Simulation summary

- reaction of adsorbed N,N'-dimethylacetamidinate with adsorbed H2O to give adsorbed N,N'-dimethylacetamidine and adsorbed OH on Ru(10-11), HMe-amd: N,N'-dimethylacetamidine, Me-amd: N,N'-dimethylacetamidinate: rev-vdW-DF2 (remark: not checked against measurements) reaction energy at infinite separation of the adsorbed species -0.33 eV
- the reaction Al(CH3)Cl2* → AlCl2* + CH3* on Mo(321): rev-vdW-DF2 (remark: this method puts whole depositions too far uphill) reaction energy at infinite separation of the adsorbed species -0.53 eV
- the reaction CH3CH(CH3)NC(CH3)NC(CH2)CH3* → CH3C(CH2)NC(CH3)NC(CH3)CH3* + H* on Ni-terminated δ-Ni2Si(100) (axes b < a < c): rev-vdW-DF2 (remark: not checked against measurements) reaction energy at infinite separation of the adsorbed species 0.36 eV
- step from TiCl2* + H* to TiCl* + HCl* on the C49-TiSi2(021) slab terminated by silicon (axes chosen so that b > c > a): rev-vdW-DF2 (remark: this method puts whole depositions too far uphill) reaction energy at infinite separation of the adsorbed species 1.34 eV
- amorphous SiO2 with 4.1 OH per 100 Å² of surface, reaction O-H* + Al(iBu)3 → O-Al(iBu)2* + isobutane (Al(iBu)3 = triisobutylaluminium), 1.45 nm² cell: optB88-vdW//r2SCAN+rVV10 (remark: not checked against measurements; one patch of a glass that a learned potential made; the reference surface relaxed to a lower form; the slab has a lower form) final-state energy with products adsorbed, relative to reactants at infinite separation -3.20 eV, reaction energy including product desorption, relative to the separated reactants -2.78 eV, ΔEr for non-interacting reactants going to non-interacting products, with the surface annealed -2.92 eV, by-product desorption energy 0.43 eV
- the reaction CH3OH* → CH3O* + H* on Rh(111): optB88-vdW//rev-vdW-DF2 (remark: not checked against measurements) reaction energy at infinite separation of the adsorbed species -0.15 eV
- TaCl5(ad) + Al(N(CH3)2)2(ad) → TaCl4(ad) + Al(N(CH3)2)2Cl(ad) on Al3Ta(110) (Al-terminated): optB88-vdW//rev-vdW-DF2 (remark: this method puts whole depositions too far uphill; the program warned about an electronic state) reaction energy at infinite separation of the adsorbed species -1.63 eV
- bare W(110), reaction Ru(EtCp)(NC4H4) → Ru(EtCp)* + NC4H4* (Ru(EtCp)(NC4H4) = (ethylcyclopentadienyl)(pyrrolyl)ruthenium), 1.13 nm² cell: RPBE//r2SCAN+rVV10 (remark: not checked against measurements) energy change from isolated reactants to adsorbed products, surface annealed -2.30 eV
- Rh–ligand bond breaking in Rh(CH3CH(CH2)CH3)F2* to produce RhF2* + CH3CH(CH2)CH3* on the Al/Rh-terminated RhAl(110) slab: RPBE//rev-vdW-DF2 (remark: this method puts whole depositions too far uphill) reaction energy at infinite separation of the adsorbed species 0.46 eV
- reaction CoCp(CO)2* → Co(cyclo[CCHCHCHCH])(CO)2* + H* on Al/Co-terminated CoAl(110): RPBE//rev-vdW-DF2 (remark: this method puts whole depositions too far uphill; the program warned about an electronic state) reaction energy at infinite separation of the adsorbed species -0.07 eV
- H-terminated Si(111) (one H per surface Si atom), etch step (*Si)GeCl3 → *SiCl + GeCl2(g) (GeCl2 leaving), 1.15 nm² cell: HSE06-D3(BJ)//r2SCAN+rVV10 with a ωB97M-V cluster correction (remark: r2SCAN+rVV10 missed its lab check on desorption) reaction energy to separated products 0.70 eV, desorption energy of the gas-phase product 0.42 eV
- bond scission of adsorbed CH2CHCH2 that gives CH2CCH2* and H* on iridium (211): rev-vdW-DF2 (remark: not checked against measurements) reaction energy at infinite separation of the adsorbed species 0.14 eV
- surface reaction BH3* + Cl* ⟶ BH2* + HCl* on the Co(0001) slab: rev-vdW-DF2 (remark: not checked against measurements) reaction energy at infinite separation of the adsorbed species 1.89 eV
- a-Si3N4 with 4.3 NH2/nm² and 4.3 NH/nm², reaction N-[C3H7Cl2Si]* + MoCl5 → N-MoCl4* + [C3H7Cl2Si]Cl at a full inhibitor layer of trichloro(propyl)silane (bound by Si(nPr)Cl3 + H* → SiC3H7Cl2* + HCl; 2.6 per nm²), less one molecule per cell,, 1.16 nm² cell: r2SCAN+rVV10 (remark: not checked against measurements; its edge-sharing tetrahedra may be unusually reactive; one patch of a glass that a learned potential made; the slab has a lower form) final-state energy with products adsorbed, relative to reactants at infinite separation -2.11 eV
- opening of the surface-bound cyclo[CH2CHCHCHCHCH] ring into an adsorbed CH2CHCHCHCHCH chain on the (111) face of copper: rev-vdW-DF2 (remark: not checked against measurements) reaction energy at infinite separation of the adsorbed species 0.80 eV
- surface decomposition of SiHI3* to SiI3* + H* on the Si termination of Mo3Si(110): rev-vdW-DF2 (remark: not checked against measurements) reaction energy at infinite separation of the adsorbed species -0.13 eV